Simulation summary

- uncoated hexagonal La2O3 (0001), ordered monolayer of the amine C10H6F17N (R-NH2 → RNH2*, R = 1H,1H,2H,2H-perfluorodecyl), 2.49 molecules per square nanometre, with 1 in the computational cell: rev-vdW-DF2 (remark: this kind of calculation missed its lab check; such tilts were far too large) chain tilt angle from the surface normal 49 deg
- bare wurtzite ZnO(10-10), ordered monolayer of the thiol C11H22S (R-SH → RS* + H*, R = undec-10-enyl, H* on a surface anion), 2.98 molecules per nm², 1 per cell: rev-vdW-DF2 (remark: this kind of calculation missed its lab check; such tilts were far too large) chain tilt angle from the surface normal 60 deg
- bare Mo(110), ordered monolayer of the thiol C11H25NS (R-SH → RS* + ½ H2, R = 11-aminoundecyl), 4.77 molecules per nm², 1 per cell: rev-vdW-DF2 (remark: this kind of calculation missed its lab check; such tilts were far too large) chain tilt angle from the surface normal 34 deg
- pristine Pd(111), ordered monolayer of the phosphonic acid C12H27O3P (R-PO(OH)2 → RPO3H* + ½ H2, R = dodecyl), 3.81 molecules per square nanometre, with 1 in the computational cell: rev-vdW-DF2 (remark: this kind of calculation missed its lab check; r2SCAN+rVV10's magnetism here may be an artefact; such tilts were far too large) chain tilt angle from the surface normal 50 deg
- bare GeO2(110) in the rutile structure, ordered monolayer of the amine C12H27N (R-NH2 → RNH2*, R = dodecyl), 2.8 molecules per square nanometre, with 1 in the computational cell: rev-vdW-DF2 (remark: this kind of calculation missed its lab check; sensitive to the slab's thickness; such tilts were far too large) chain tilt angle from the surface normal 61 deg
- pristine Pt(111), ordered monolayer of the carboxylic acid C9H18O2 (R-COOH → RCOO* + ½ H2, R = octyl), 3.75 molecules per square nanometre, with 1 in the computational cell: rev-vdW-DF2 (remark: this kind of calculation missed its lab check; such tilts were far too large) chain tilt angle from the surface normal 50 deg
- pristine Al(111), ordered monolayer of the alcohol C12H26O (R-OH → RO* + ½ H2, R = dodecyl), 4.84 molecules per square nanometre, with 1 in the computational cell: rev-vdW-DF2 (remark: this kind of calculation missed its lab check; such tilts were far too large) chain tilt angle from the surface normal 34 deg
- pristine Nb(110), ordered monolayer of the phosphonic acid C8H19O3P (R-PO(OH)2 → RPO3H* + ½ H2, R = octyl), 4.34 molecules per square nanometre, with 1 in the computational cell: rev-vdW-DF2 (remark: this kind of calculation missed its lab check; such tilts were far too large) chain tilt angle from the surface normal 37 deg